amorphous InGaZnO4, O atom (bonded to 1 In, 2 Ga and 1 Zn; to 2 Ga and 1 Zn without the defect; 3.39 Å from the defect) at interstitial H (charge +1; as a hydroxyl; nearest metals Ga at 2.3 Å, Ga at 2.4 Å, Zn at 2.6 Å, Zn at 2.6 Å and Ga at 2.9 Å) / r2SCAN (remark: not checked against measurements; a learned potential made the glass; without the cell's charged background, about 0.2 eV higher per unit of positive charge; with the core hole its sign may differ) / initial-state O 1s core-level binding energy shift relative to the O average in the defect-free film 0.71 eV / ΔEB(O 1s, initial state) with respect to the same site in the defect-free cell 0.12 eV
amorphous In-Ga-Zn-O (In:Ga:Zn = 1:1:4), O atom (neighbours Ga at 1.82 Å (which has 4 O), Zn at 1.98 Å (4 O), Zn at 2.04 Å (4 O), Zn at 2.13 Å (5 O)), defect-free, melt-quenched sample 3 / r2SCAN (remark: not checked against measurements; a learned potential made the glass) / initial-state O 1s core-level binding energy shift relative to the O average in the defect-free film 0.20 eV
amorphous Ga-Zn mixed oxide with a molar Ga-to-Zn ratio of 1:5, O atom (bonded to 4 Zn; 3.98 Å from the defect) at interstitial H (charge +1; as a hydroxyl; nearest metals Zn at 2.6 Å, Zn at 2.7 Å, Zn at 2.8 Å, Zn at 3.0 Å and Zn at 3.0 Å) / r2SCAN (remark: not checked against measurements; a learned potential made the glass; includes a lasting rearrangement of the glass; without the cell's charged background, about 0.2 eV higher per unit of positive charge; with the core hole its sign may differ) / initial-state O 1s core-level binding energy shift relative to the O average in the defect-free film 0.32 eV / ΔEB(O 1s, initial state) with respect to the same site in the defect-free cell 0.00 eV
amorphous In-Ga-Zn-O (In:Ga:Zn = 2:1:1), O atom (neighbours Zn at 2.04 Å (which has 4 O), In at 2.18 Å (5 O), In at 2.20 Å (5 O), In at 2.25 Å (6 O)), defect-free, melt-quenched sample 3 / r2SCAN (remark: not checked against measurements; a learned potential made the glass) / initial-state O 1s core-level binding energy shift relative to the O average in the defect-free film 0.24 eV
amorphous In-Ga-Zn-O (In:Ga:Zn = 5:1:3), O atom (bonded to 1 Ga and 2 Zn; 3.09 Å from the defect) at interstitial H (charge -1; as H on metal; nearest metals In at 1.8 Å, Zn at 1.9 Å, In at 2.7 Å, Zn at 2.8 Å and Zn at 3.6 Å) / r2SCAN (remark: not checked against measurements; a learned potential made the glass; usually not the lowest form at this charge; without the cell's charged background, about 0.2 eV higher per unit of positive charge; with the core hole its sign may differ) / initial-state O 1s core-level binding energy shift relative to the O average in the defect-free film -0.32 eV / ΔEB(O 1s, initial state) with respect to the same site in the defect-free cell -0.18 eV
amorphous In-Ga-Zn-O (In:Ga:Zn = 4:2:3), O atom (bonded to 1 Ga and 3 Zn; 3.73 Å from the defect) at an O vacancy (charge +2; the missing O was bonded to 2 In, 1 Ga and 1 Zn; nearest metals Ga at 2.0 Å, In at 2.1 Å, In at 2.5 Å, Zn at 2.6 Å and Zn at 3.2 Å) / r2SCAN (remark: not checked against measurements; a learned potential made the glass; without the cell's charged background, about 0.2 eV higher per unit of positive charge; with the core hole its sign may differ) / initial-state O 1s core-level binding energy shift relative to the O average in the defect-free film 0.25 eV / ΔEB(O 1s, initial state) with respect to the same site in the defect-free cell 0.12 eV
amorphous In-Ga-Zn-O (In:Ga:Zn = 1:4:1), O atom (bonded to 1 In and 2 Ga; 3.68 Å from the defect) at interstitial H (charge -1; as a hydroxyl; nearest metals Ga at 2.4 Å, Ga at 2.5 Å, In at 2.6 Å, Ga at 2.7 Å and In at 2.9 Å) / r2SCAN (remark: not checked against measurements; a learned potential made the glass; metals trap two of the electrons, and in HSE06 such forms are almost never as stable as charge +1; includes a lasting rearrangement of the glass; without the cell's charged background, about 0.2 eV higher per unit of positive charge; with the core hole its sign may differ) / initial-state O 1s core-level binding energy shift relative to the O average in the defect-free film 0.26 eV / ΔEB(O 1s, initial state) with respect to the same site in the defect-free cell 0.26 eV
Ga2O3 with an amorphous structure, O atom (bonded to 3 Ga; 3.04 Å from the defect) at an O vacancy holding one H (charge +1; as H on metal; the missing O was bonded to 3 Ga; nearest metals Ga at 1.8 Å, Ga at 1.9 Å, Ga at 2.4 Å, Ga at 3.3 Å and Ga at 3.6 Å) / r2SCAN (remark: not checked against measurements; a learned potential made the glass; without the cell's charged background, about 0.2 eV higher per unit of positive charge; with the core hole its sign may differ) / initial-state O 1s core-level binding energy shift relative to the O average in the defect-free film 0.31 eV / ΔEB(O 1s, initial state) with respect to the same site in the defect-free cell 0.09 eV
amorphous In-Ga-Zn-O (In:Ga:Zn = 2:1:2), O atom (bonded to 2 In, 1 Ga and 1 Zn; 3.78 Å from the defect) at an O vacancy holding two H (charge +2; as one H on metal and a hydroxyl; the missing O was bonded to 1 In, 1 Ga and 2 Zn; nearest metals Zn at 1.8 Å, Zn at 2.0 Å, Ga at 2.2 Å, In at 2.9 Å and Zn at 3.3 Å) / r2SCAN (remark: not checked against measurements; a learned potential made the glass; without the cell's charged background, about 0.2 eV higher per unit of positive charge; with the core hole its sign may differ) / initial-state O 1s core-level binding energy shift relative to the O average in the defect-free film 0.38 eV / ΔEB(O 1s, initial state) with respect to the same site in the defect-free cell 0.00 eV
amorphous In-Ga-Zn-O (In:Ga:Zn = 4:1:1), O atom (bonded to 2 In and 2 Zn; 3.74 Å from the defect) at an O vacancy holding two H (charge 0; as two H on metals; the missing O was bonded to 4 In; nearest metals In at 2.2 Å, In at 2.2 Å, In at 2.2 Å, In at 2.3 Å and In at 3.7 Å) / r2SCAN (remark: not checked against measurements; a learned potential made the glass; includes a lasting rearrangement of the glass; with the core hole its sign may differ) / initial-state O 1s core-level binding energy shift relative to the O average in the defect-free film -0.01 eV / ΔEB(O 1s, initial state) with respect to the same site in the defect-free cell -0.17 eV
amorphous In-Ga-Zn oxide (In:Ga:Zn = 10:1:1), O atom (bonded to 4 In; 2.63 Å from the defect) at an O vacancy (charge +2; the missing O was bonded to 4 In; nearest metals In at 2.3 Å, In at 2.4 Å, In at 2.4 Å, In at 2.8 Å and In at 3.4 Å) / r2SCAN (remark: not checked against measurements; a learned potential made the glass; without the cell's charged background, about 0.2 eV higher per unit of positive charge; with the core hole its sign may differ) / initial-state O 1s core-level binding energy shift relative to the O average in the defect-free film 0.63 eV / ΔEB(O 1s, initial state) with respect to the same site in the defect-free cell 0.35 eV
amorphous Ga-Zn oxide (Ga:Zn = 5:1), O atom (bonded to 2 Ga and 2 Zn; 3.67 Å from the defect) at interstitial H (charge -1; as a hydroxyl; nearest metals Ga at 2.4 Å, Ga at 2.6 Å, Ga at 2.6 Å, Ga at 2.8 Å and Zn at 2.8 Å) / r2SCAN (remark: not checked against measurements; a learned potential made the glass; it may ionize in a larger cell; metals trap two of the electrons, and in HSE06 such forms are almost never as stable as charge +1; includes a lasting rearrangement of the glass; without the cell's charged background, about 0.2 eV higher per unit of positive charge; with the core hole its sign may differ) / initial-state O 1s core-level binding energy shift relative to the O average in the defect-free film 0.64 eV / ΔEB(O 1s, initial state) with respect to the same site in the defect-free cell 0.27 eV